Simulation summary

Crystal; Space group; Method; Result; measured
SrLaVO4; I4mm, tetragonal; DFT (r2SCAN); "density 6.024 g/cm³; mean distance to the nearest neighbour 2.114 Å; lattice constant a 3.867 Å; lattice constant c 12.59 Å; shortest distance from V to another atom 1.935 Å"; -
ZrHf2N; P4/nmm; DFT (PBEsol); bulk modulus 148 GPa; -
fcc Ti; -; DFT (PBEsol); bulk modulus 117 GPa; Ti (α (hcp), P63/mmc): bulk modulus = 105.1 GPa
HgIrF6; R-3, rhombohedral; DFT (PBEsol); formation energy -1.43 eV/atom; -